Simulation summary

Crystal & Space group & Case & Theory & Remark & Calculated electronic band gap [eV] & experimental value \\
\hline
Cu$_5$Si & P$\bar{6}$2m & -3% uniaxial strain along [11-20] & mBEEF & - & 0.00 & - \\
Cu$_2$O & Pn$\bar{3}$m & - & r2SCAN & - & 0.79 & band gap 2.2 eV (0 K) \\
Rb$_4$H$_3$Cl & Pm$\bar{3}$m & - & r2SCAN0 & - & 4.84 & - \\
BaSeWO$_6$ & P3 & - & LDA & - & 3.28 & - \\
RuCuBi$_2$O$_6$ & R3 & at 2 GPa & HSE06 & not the ground state; doubtful & 1.00 & - \\
Mg$_2$AuCu & P4/mmm & on the lattice of Mg2AuAg & HISS+SOC & - & 0.00 & - \\
Ga$_2$Sb$_2$TeS$_3$Se$_2$ & P1 & on the lattice of Ga2Al2TeS3Se2 & GW (G₀W₀@r2SCAN) & - & 0.77 & - \\
PbZn$_3$S$_4$ & P$\bar{4}$3m & on the lattice of HgZn3S4 & HSE06 & - & 1.56 & - \\
Co2SbAsS2 & P21 & +2% uniaxial strain along [001] & MS1 & - & 0.92 & - \\
In2Te5 & C2/m & +2.25% uniaxial strain along [010], other dimensions held & HSE06+D3(BJ) & - & 0.94 & - \\
LiSi$_2$As$_3$ & Imm2 & on the lattice of LiSi2P3 & PBEsol & - & 0.00 & - \\
Rb$_2$Na$_2$STe & P4mm & - & AM05 & - & 1.98 & - \\